trigonal Al3Ga5N8 (#156), Al_{Ga}[0] (site 5 of 5), 48-atom supercell, elemental reference states
functional: r2SCAN+rVV10
formation energy: -1.9 eV